Simulation summary

crystal; symmetry; theory; mean atomic volume [Å³ per atom]
LiAgO; Cmmm; r2SCAN+D3(BJ)-ATM; 11.9